We ran r2SCAN on HSE06 geometries on the barium–tantalum complex (Ba_Hf–Ta_Hf) in monoclinic HfO2 (charge -2, spin 1/2, about C1 symmetry, nucleus: Hf with 7 O at 2.04 to 2.23 Å, 3.38 Å from the atom with the most spin) (remark: hardly checked against measurements for such a metal; the isotropic part lacks core polarization) and found that its isotropic component of the ¹⁷⁷Hf hyperfine tensor is 20.0 MHz and its ¹⁷⁷Hf anisotropic hyperfine parameter b (A∥ = a + 2b) is -0.30 MHz.
We ran r2SCAN+rVV10 on the band of the Si-O stretch of O bonded to Hf and Si (mixed with the Hf-O stretch of O bonded to Hf and Si; one mode per cell) at the reacting site after the step Hf(NEtMe)4 → Hf(NEtMe)3* + NEtMe* on bare low-quartz SiO2(0001) closed by Si-O-Si bridges (cell covering 1.4 square nanometres) (remark: the product may have lower forms) and found that its average length of the bonds undergoing the stretching vibration is 1.680 Å, its interatomic force constant along the bond axis, from the Cartesian Hessian is 13.9 eV/Å² and its contribution of the assigned motion to the band is 45 %.